Compound; Space group; System; Functional; Result
MoSi2; -; step along [1-10] on the (110) surface, C11b structure, unreconstructed, one layer high, from the vicinal (1 1 -1) surface with terraces 7.8 Å wide, second lowest-energy edge termination in PBEsol at midway chemical potentials, whose least coordinated atom is Si with 5 neighbours, stoichiometric; GGA-PBEsol; "lowering of the step energy by relaxation (per period) 201 meV; number of missing neighbours per period (within 3.13 Å, beyond the terraces') 4; step period 4.51 Å; step height 2.26 Å"
cubic ruthenium monoaluminide; Pm-3m; [010]-oriented step edge on the aluminum-terminated (100) face, unreconstructed, one layer high, from the vicinal (201) surface with terraces 6.0 Å wide, second lowest-energy edge termination in PBEsol at midway chemical potentials, whose least coordinated atom is Al with 8 neighbours, with 0.5 fewer Al atoms per period than the crystal and its terraces would have; GGA-PBEsol; "lowering of the step energy by relaxation (per period) -229 meV; number of missing neighbours per period (within 3.09 Å, beyond the terraces') 2; step period 2.98 Å; step height 2.98 Å"
cubic aluminium; Fm-3m; open [11-2] step on the (111) surface, no reconstruction, monolayer-high, from the (132) vicinal surface with 5.7 Å wide terraces; GGA-PBEsol; "lowering of the step energy by relaxation (per period) 67 meV; number of missing neighbours per period (within 3.41 Å, beyond the terraces') 4; step period 4.92 Å; step height 2.32 Å"
CoSi2; -; B step (close-packed, with a triangular microfacet) on the (111) surface, fluorite structure, unreconstructed, terrace ending in a whole Si-Co-Si layer, one layer high, from the vicinal (331) surface with terraces 7.6 Å wide, second lowest-energy edge termination in PBEsol at midway chemical potentials, whose least coordinated atom is Si with 4 neighbours, with 1 more Si atom per period than the crystal and its terraces would have; GGA-PBEsol; "lowering of the step energy by relaxation (per period) 0 meV; number of missing neighbours per period (within 2.76 Å, beyond the terraces') 3.33; step period 3.76 Å; step height 3.07 Å"